{"formula": "Al2Ga4As5N", "sg": "Pm, #6", "case": "neutral As vacancy (VAs) (site 2 of 5), 24-atom supercell, referenced to the pure elements", "xc": "PBEsol", "E_form [eV]": 2.66}
{"formula": "Zn3MgO4", "sg": "Cm, #8", "case": "neutral Zn vacancy (VZn) (site 3 of 3), 32-atom supercell at -2.4% (11-20) epitaxial strain", "xc": "LDA", "remark": "doubtful: the moment doesn't fit the electron count, so bands are partly filled on this k-mesh", "total magnetic moment per cell [Bohr magnetons]": 1.86, "maximum local spin moment [Bohr magnetons]": 0.392}